At the ωB97M-V//ωB97X-D3(BJ) level, the gas-phase reaction CHFI2⁻ → CHFI + I⁻ (remark: not checked against measurements) shows a dissociation energy (T = 0 K) of 0.32 eV.
According to r2SCAN+rVV10, a freestanding (100)-oriented tetragonal ZrO2 (P42/nmc) thin film with a thickness of 8 cation layers (indexing cell: 3.6 × 3.6 × 5.2 Å, surface substitution: O → 2 F, count on each face: 3 per 37 Å² cell) (remark: not checked against measurements; it may have no barrier to the lower form; only metastable) has a surface energy per unit area (mean of both faces, relative to the crystal and free HF and H2O at 0 K) of -0.80 J/m^2, a relative energy ΔE with the bulk m-phase (P21/c) and isolated HF and H2O at 0 K as reference states of -171.4 meV per cation, an E_rel with respect to the lowest minimum located for this film of 59 meV per cation and a magnitude of the vacuum potential step across the slab of 0.12 eV.
According to PBEsol, calcium- and titanium-codoped wurtzite AlN, with 8.33% and 8.33% of cation sites occupied, respectively ((0001)-oriented film at +2% biaxial strain, single Al40Ca4Ti4N48 special quasirandom structure) (remark: the same calculation in r2SCAN+rVV10 missed its lab check) has a piezoelectric coupling coefficient kt^2 of 17.8 %.
According to LDA, perovskite GdScO3 ((001) film at +1% biaxial strain, space group P21/m, pseudocubic axes a ≤ b) (remark: not checked against measurements) has a cell parameter a of 3.943 Å, a b lattice parameter of 3.943 Å, a lattice parameter c of 3.878 Å, a V/Z of 60.21 Å^3, a mean bridging-anion bond angle between neighbouring octahedra of 141.1 deg and a maximum absolute deviation of the lattice angles α, β, γ from 90° of 3.0 deg.
At the HSE06 on r2SCAN geometries level, an In atom (bonded to 5 O and 1 H; to 6 O without the defect; 1.81 Å from the defect) at an O vacancy holding one H (charge -1; as H on metal; the missing O was bonded to 2 In, 1 Ga and 1 Zn; nearest metals Ga at 1.9 Å, Zn at 1.9 Å, In at 2.1 Å, In at 2.3 Å and In at 3.7 Å) in amorphous In-Ga-Zn oxide (In:Ga:Zn = 3:1:2) (remark: such values missed their lab check, which had only other elements; a learned potential made the glass; metals trap two of the electrons, and in HSE06 such forms are almost never as stable as charge +1) shows a QCC C_Q for In-115 of -207 MHz.
According to transition-state theory on r2SCAN+rVV10, the reaction Hf(NMe2)4 → C8H23HfN4* + H* (by C-H scission; Hf(NMe2)4 = tetrakis(dimethylamido)hafnium) at a full inhibitor layer of aniline (bound by aniline → aniline*; 1.8 per nm²) on bare Pt(111) slab (supercell area 1.67 nm², p_gas = 10 Pa) (remark: not checked against measurements; assumes that the H is carried off; with estimated vibrations) has a base-10 logarithm of the per-site net rate in s⁻¹ at 150 °C, assuming no competing reactions of -2.2, a base-10 logarithm of the per-site net rate in s⁻¹ at 250 °C, assuming no competing reactions of -2.9 and a base-10 logarithm of the per-site net rate in s⁻¹ at 350 °C, assuming no competing reactions of -3.4.
At the rev-vdW-DF2//r2SCAN+rVV10 level, the reaction EtSH → C2H5S* + H* (by C-H scission; EtSH = ethanethiol) on bare Ru(0001) slab (surface cell area 1.01 nm²) (remark: not checked against measurements) shows a reaction energy from the separated reactants to the adsorbed products, with the surface annealed of -1.90 eV.
According to r2SCAN, SiGe (F-43m) with Ga on 0.926% of the Si sites (2.2×10²⁰ cm⁻³) (ordered alloy, periodic array of neutral dopants, at the undoped r2SCAN lattice, no spin-orbit coupling) (remark: not checked against measurements) has a computed host Eg without dopants of 0.774 eV.